DFT results

compound, space group, system, functional, remark, result
ordered Mg0.75Hg0.25S, "Pmn21, no. 31", "P_S (site 1 of 3), 1 in 16", r2SCAN0, -, calculated gap between filled and empty levels 2.429 eV; net spin moment of the cell 1 μB; largest spin moment on one atom 0.468 μB
ordered GaAs0.25Sb0.75, "I-42m, no. 121", "Se_As, 1 in 4", DFT (LDA), -, calculated gap between filled and empty levels 0.000 eV
KMg2Cd2As3, R-3m, "neutral As vacancy (4-fold site), 32-atom cell", DFT (r2SCAN), "doubtful: the moment doesn't fit the electron count, so bands are partly filled on this k-mesh", calculated gap between filled and empty levels 0.000 eV
WMo3Se7Te, "Pm, no. 6", "neutral Se_Mo (next to 4 Se and 2 Te), 24-atom cell", rVV10, -, calculated gap between filled and empty levels 0.000 eV
MgLu2TiO6, "P21/c, no. 14", "neutral Li_i, 40-atom cell", r2SCAN50, -, calculated gap between filled and empty levels 5.076 eV; net spin moment of the cell 1 μB; largest spin moment on one atom 0.737 μB
ilmenite-type magnesium metasilicate, -, "C_O, 1 in 42", AM05, -, calculated gap between filled and empty levels 1.044 eV
PrC3O6H3, "R3m, no. 160", -, hybrid DFT (HSE06), -, calculated gap between filled and empty levels 5.099 eV; largest spin moment on one atom 1.934 μB
SrCaAl4O8, Imm2, "N substituting for O (site 1 of 3), 1 in 24", DD-r2SCANH, -, calculated gap between filled and empty levels 5.450 eV; net spin moment of the cell 1 μB; largest spin moment on one atom 0.663 μB